{"formula": "gas-phase dissociative electron attachment e⁻ + PH2(hmds) → PH(hmds) + H⁻", "case": "hmds: bis(trimethylsilyl)amido", "xc": "r2SCAN-D4//ωB97X-D3(BJ)", "remark": "not checked against measurements", "thermodynamic threshold (T = 0 K) [eV]": 2.33}
{"formula": "gas-phase dissociative ionization e⁻ + SbCl3(NMe3) → SbCl2(NMe3) + Cl⁺ + 2 e⁻", "xc": "B2GP-PLYP-D3(BJ)//ωB97X-D3(BJ)", "remark": "not checked against measurements", "thermodynamic threshold (T = 0 K) [eV]": 16.36}
{"formula": "the gas-phase ion-pair formation e⁻ + LaCl3(OMe2) → LaCl2(OMe2)⁺ + Cl⁻ + e⁻", "xc": "CCSD(T)//ωB97X-D3(BJ)", "remark": "not checked against measurements", "thermodynamic threshold (T = 0 K) [eV]": 7.06}
{"formula": "gas-phase ion-pair formation e⁻ + Mo(NMe2)2 → Mo(NMe2)⁻ + NMe2⁺ (rearranged) + e⁻", "xc": "r2SCAN-D4//ωB97X-D3(BJ)", "remark": "not checked against measurements", "thermodynamic threshold (T = 0 K) [eV]": 8.62}
{"formula": "gas-phase ion-pair formation e⁻ + SiBr(NMe2) → SiBr⁻ + NMe2⁺ (rearranged) + e⁻", "xc": "B2GP-PLYP-D3(BJ)//ωB97X-D3(BJ)", "remark": "not checked against measurements", "thermodynamic threshold (T = 0 K) [eV]": 8.45}
{"formula": "gas-phase dissociative electron attachment e⁻ + Ni(vtms)(CO)3 → Ni(vtms)(CO)2⁻ + CO", "case": "vtms: vinyltrimethylsilane", "xc": "ωB97M-V//ωB97X-D3(BJ)", "remark": "not checked against measurements; the double hybrid and the other functionals disagree", "thermodynamic threshold (T = 0 K) [eV]": 0.18}
{"formula": "electron-impact fragmentation of Cr(CO)₄(OH₂) gas into the anion Cr(CO)₄⁻ and the cation H₂O⁺", "xc": "PBE0-D3(BJ)//ωB97X-D3(BJ)", "remark": "not checked against measurements", "thermodynamic threshold (T = 0 K) [eV]": 11.61}
{"formula": "gas-phase dissociative electron attachment e⁻ + PtCp(OH) → Pt(OH)⁻ + Cp", "xc": "CCSD(T)//ωB97X-D3(BJ)", "remark": "not checked against measurements", "thermodynamic threshold (T = 0 K) [eV]": 1.65}
{"formula": "gas-phase dissociative electron attachment e⁻ + YCl2(OtBu) → YCl2⁻ + OtBu", "xc": "PBE0-D3(BJ)//ωB97X-D3(BJ)", "remark": "not checked against measurements", "thermodynamic threshold (T = 0 K) [eV]": 3.62}
{"formula": "the gas-phase ion-pair formation e⁻ + VEt4 → VEt3⁺ (rearranged) + C2H5⁻ + e⁻", "xc": "B2GP-PLYP-D3(BJ)//ωB97X-D3(BJ)", "remark": "not checked against measurements; spin-contaminated", "thermodynamic threshold (T = 0 K) [eV]": 8.62}
{"formula": "the gas-phase ion-pair formation e⁻ + HfCl4(PH3) → HfCl3(PH3)⁺ + Cl⁻ + e⁻", "xc": "CCSD(T)//ωB97X-D3(BJ)", "remark": "not checked against measurements", "thermodynamic threshold (T = 0 K) [eV]": 7.67}
{"formula": "gas-phase dissociative ionization e⁻ + Ga(OH)(Me-amd)2 → Ga(Me-amd)2 + OH⁺ + 2 e⁻", "case": "Me-amd: N,N'-dimethylacetamidinato", "xc": "PBE0-D3(BJ)//ωB97X-D3(BJ)", "remark": "not checked against measurements", "thermodynamic threshold (T = 0 K) [eV]": 17.40}
{"formula": "gas-phase dissociative ionization e⁻ + Co(NH2)(iPr-amd) → Co(iPr-amd)⁺ + NH2 + 2 e⁻", "case": "iPr-amd: N,N'-diisopropylacetamidinato", "xc": "PBE0-D3(BJ)//ωB97X-D3(BJ)", "remark": "not checked against measurements", "thermodynamic threshold (T = 0 K) [eV]": 9.35}
{"formula": "the gas-phase dissociative electron attachment e⁻ + YCl2(NHtBu) → YCl(NHtBu)⁻ + Cl", "xc": "CCSD(T)//ωB97X-D3(BJ)", "remark": "not checked against measurements", "thermodynamic threshold (T = 0 K) [eV]": 4.09}
{"formula": "gas-phase dipolar dissociation BCl₂(NiPr₂) + e⁻ → BCl₂⁻ + NiPr₂⁺ (rearranged) + e⁻", "xc": "B2GP-PLYP-D3(BJ)//ωB97X-D3(BJ)", "remark": "not checked against measurements", "thermodynamic threshold (T = 0 K) [eV]": 8.57}
{"formula": "gas-phase dissociative ionization e⁻ + MoCpF2 → MoF2 + Cp⁺ + 2 e⁻", "xc": "CCSD(T)//ωB97X-D3(BJ)", "remark": "not checked against measurements; a ground state's spin is unsure", "thermodynamic threshold (T = 0 K) [eV]": 12.06}
{"formula": "gas-phase dissociative ionization e⁻ + Cu(nacnac)(OH2) → Cu(OH2)⁺ + nacnac + 2 e⁻", "case": "nacnac: N,N'-dimethyl-2,4-pentanediiminato", "xc": "B2GP-PLYP-D3(BJ)//ωB97X-D3(BJ)", "remark": "not checked against measurements; spin-contaminated", "thermodynamic threshold (T = 0 K) [eV]": 10.16}
{"formula": "gas-phase dissociative ionization e⁻ + YCl2(OtBu) → YCl2⁺ + OtBu + 2 e⁻", "xc": "B2GP-PLYP-D3(BJ)//ωB97X-D3(BJ)", "remark": "not checked against measurements", "thermodynamic threshold (T = 0 K) [eV]": 11.83}
{"formula": "gas-phase dissociative electron attachment e⁻ + TeCl(OtBu) → TeCl + OtBu⁻", "xc": "CCSD(T)//ωB97X-D3(BJ)", "remark": "not checked against measurements", "thermodynamic threshold (T = 0 K) [eV]": 0.53}
{"formula": "gas-phase dissociative ionization e⁻ + Sn(tBu)(NMe2)3 → Sn(tBu)(NMe2)2 + NMe2⁺ (rearranged) + 2 e⁻", "xc": "B2GP-PLYP-D3(BJ)//ωB97X-D3(BJ)", "remark": "not checked against measurements", "thermodynamic threshold (T = 0 K) [eV]": 8.22}
{"formula": "the gas-phase ion-pair formation e⁻ + BMe2(dmae) → BMe2⁺ + dmae⁻ + e⁻", "case": "dmae: 2-dimethylaminoethoxo", "xc": "PBE0-D3(BJ)//ωB97X-D3(BJ)", "remark": "not checked against measurements", "thermodynamic threshold (T = 0 K) [eV]": 10.11}
{"formula": "gas-phase dissociative electron attachment e⁻ + WCl5(NMe3) → WCl5⁻ + NMe3", "xc": "ωB97M-V//ωB97X-D3(BJ)", "remark": "not checked against measurements", "thermodynamic threshold (T = 0 K) [eV]": -2.47}
{"formula": "gas-phase ion-pair formation e⁻ + SnH2(NMe2)2 → SnH2(NMe2)⁻ + NMe2⁺ (rearranged) + e⁻", "xc": "r2SCAN-D4//ωB97X-D3(BJ)", "remark": "not checked against measurements", "thermodynamic threshold (T = 0 K) [eV]": 6.32}
{"formula": "gas-phase dissociative ionization e⁻ + AsMe2(OiPr) → AsMe(OiPr) + CH3⁺ + 2 e⁻", "xc": "B2GP-PLYP-D3(BJ)//ωB97X-D3(BJ)", "remark": "not checked against measurements", "thermodynamic threshold (T = 0 K) [eV]": 12.38}
{"formula": "gas-phase dissociative ionization e⁻ + Se(NH2)(OtBu) → Se(OtBu) + NH2⁺ + 2 e⁻", "xc": "B2GP-PLYP-D3(BJ)//ωB97X-D3(BJ)", "remark": "not checked against measurements", "thermodynamic threshold (T = 0 K) [eV]": 13.56}
{"formula": "the gas-phase dissociative electron attachment e⁻ + nacnac → CH3NCCHC(CH3)NCH3⁻ + CH3", "case": "parent molecule: the neutral radical of the N,N'-dimethyl-2,4-pentanediiminato ligand", "xc": "CCSD(T)//ωB97X-D3(BJ)", "remark": "not checked against measurements", "thermodynamic threshold (T = 0 K) [eV]": 1.60}
{"formula": "the gas-phase dissociative ionization e⁻ + Mo(NtBu)Me → Mo(NtBu) + CH3⁺ + 2 e⁻", "xc": "CCSD(T)//ωB97X-D3(BJ)", "remark": "not checked against measurements; some of this molecule's thresholds have a large triples correction; a ground state's spin is unsure; spin-contaminated", "thermodynamic threshold (T = 0 K) [eV]": 12.56}
{"formula": "gas-phase channel e⁻ + MoO₂Cl₂·C4H8O → MoO₂Cl·C4H8O + Cl⁺ + 2 e⁻", "case": "thf: tetrahydrofuran", "xc": "ωB97M-V//ωB97X-D3(BJ)", "remark": "not checked against measurements", "thermodynamic threshold (T = 0 K) [eV]": 16.25}
{"formula": "the gas-phase dissociative ionization e⁻ + Te(NH2)(NEt2) → Te(NH2) + NEt2⁺ (rearranged) + 2 e⁻", "xc": "r2SCAN-D4//ωB97X-D3(BJ)", "remark": "not checked against measurements", "thermodynamic threshold (T = 0 K) [eV]": 6.83}
{"formula": "the gas-phase ion-pair formation e⁻ + ScEt2(NH2) → ScEt2⁺ (rearranged) + NH2⁻ + e⁻", "xc": "r2SCAN-D4//ωB97X-D3(BJ)", "remark": "not checked against measurements", "thermodynamic threshold (T = 0 K) [eV]": 8.95}
{"formula": "gas-phase dissociative ionization e⁻ + Zr(GeH3)(NMe2)3 → Zr(NMe2)3 + GeH3⁺ + 2 e⁻", "xc": "ωB97M-V//ωB97X-D3(BJ)", "remark": "not checked against measurements", "thermodynamic threshold (T = 0 K) [eV]": 10.82}
{"formula": "gas-phase dissociative electron attachment e⁻ + SnMe3(NiPr2) → SnMe3⁻ + NiPr2", "xc": "B2GP-PLYP-D3(BJ)//ωB97X-D3(BJ)", "remark": "not checked against measurements", "thermodynamic threshold (T = 0 K) [eV]": 1.16}